Simulation summary

formula; symmetry; system; theory; remark; result
GaAs; F-43m; antimony on the arsenic sublattice at the As-core 30° Shockley partial dislocation, Burgers vector 1/6⟨112⟩, line along ⟨110⟩, glide plane (111), core structure: glide set, with its core atoms paired along the line, one defect per 16.0 Å of line; r2SCAN meta-GGA; this method missed its lab check in Si; "binding energy to the dislocation (positive if they attract, Fermi level 0.1 eV above the valence band) 0.24 eV; binding energy to the dislocation (positive if they attract, Fermi level 0.65 eV above the valence band) 0.24 eV"
Si; Fd-3m; 30° Shockley partial dislocation with an Ar interstitial, Burgers vector 1/6⟨112⟩, line along ⟨110⟩, glide plane (111), core structure: glide set, with its core atoms paired along the line, one defect per 15.4 Å of line; r2SCAN meta-GGA; this method missed its lab check; binding energy to the dislocation (positive if they attract, charge 0) 4.19 eV
SiC; P6_3mc; B interstitial at the Si core of the vacancy-type Frank partial, 4H polytype, b = 1/4[0001], ξ along ⟨11-20⟩, faulted (0001) plane, lowest-energy core among those searched, 12.3 Å line length per defect; r2SCAN meta-GGA; "this method missed its lab check in Si; the clean core has a lower form, which was corrected for"; "binding energy to the dislocation (positive if they attract, charge +1) 3.96 eV; binding energy to the dislocation (positive if they attract, charge +2) 3.23 eV; binding energy to the dislocation (positive if they attract, charge 0) 5.03 eV; binding energy to the dislocation (positive if they attract, charge -1) 5.20 eV"